DFT results

When the (100) surface of CrVO2(OH)2 (C2/m) is calculated with r²SCAN+rVV10, the surface energy is 0.69 J/m2.

When a (211)-oriented In5 O8 Sn1 surface (F4̄3m, cubic) is calculated with r²SCAN+rVV10 (remark: perhaps lowered by a distortion), the surface energy is 0.72 J/m2.

When the (213) surface of Ir3AlSi3 (P41212) is calculated with DFT (r2SCAN) (remark: may be polar), the surface energy is 1.91 J/m2.

We ran DFT (r2SCAN) on a (201̄)-oriented Al5 Ga6 Mg1 Nb3 O24 surface (Cm, monoclinic) and found that its surface energy is 1.01 J/m2.

When the (02-21) surface of TlBa2NbO6 (R-3) is calculated with DFT (r2SCAN), the surface energy is 1.01 J/m2.

When a (010)-oriented O6 Sn2 Zr1 surface (Cmmm, orthorhombic) is calculated with DFT (r2SCAN), the surface energy is 1.32 J/m2.

When a (111)-oriented Ni3 O16 Zn10 surface (C2/m, monoclinic) (NSP calculation) is calculated with DFT (r2SCAN), the surface energy is 1.18 J/m2.

We ran DFT (r2SCAN) on the (130) surface of SrLa4Pb2GeBi (C2/m) (remark: perhaps lowered by a distortion) and found that its surface energy is 0.83 J/m2.

When a (100)-oriented Bi1 Li1 Se2 surface (P4₁2₁2, tetragonal) is calculated with DFT (r2SCAN), the surface energy is 0.20 J/m2.

When a (102)-oriented Os2 Ru1 Zr6 surface (I4/mcm, tetragonal) is calculated with DFT (r2SCAN), the surface energy is 2.03 J/m2.

We ran DFT (r2SCAN) on a (101̄2)-oriented Hf3 N4 Zr1 surface (P6₃/mmc, hexagonal) and found that its surface energy is 2.09 J/m2.

We ran DFT (r2SCAN) on a (213̄0)-oriented Ge1 Sn1 surface (P6₃mc, hexagonal) and found that its surface energy is 0.74 J/m2.